Computed values

With TASK, we obtain for H_i near the Si$_{3}$N$_{4}$/Al$_{0.25}$Ga$_{0.75}$N interface, both polar faces of Al$_{0.25}$Ga$_{0.75}$N (1.4 Å into the amorphous Si3N4 from interface 1, the metal face, (0001), of Al0.25Ga0.75N against Si3N4, bonded to 1 N at charge +1, bonded to 1 Si at charge -1) (remark: one site in one model; a metastable level in HSE06; the defect moves or rebonds away from this site; the H stays a proton, with its electrons on the stack's own atoms; the same calculation in HSE06 missed its lab check) a transition level above valence band of Al0.25Ga0.75N (0/-1) of 1.35 eV.

With HSE, we obtain for an O vacancy near the interface of Al2O3 on Al0.25Ga0.75N(0001) (0.8 Å into the amorphous Al2O3 from interface 1, the Ga face, (0001), of Al0.25Ga0.75N against Al2O3, at a site bonded to 2 Al + 1 Ga) (remark: one site in one model; a metastable level; a nearby site is lower; a lower state of another sort isn't counted; a lower structure may be missing; this method missed its lab check) a transition level above valence band of Al0.25Ga0.75N (+2/+1) of 2.42 eV, a transition level below conduction band of Al0.25Ga0.75N (+2/+1) of 1.29 eV, a transition level above valence band of amorphous Al2O3 (+2/+1) of 2.71 eV and a transition level below conduction band of amorphous Al2O3 (+2/+1) of 2.73 eV.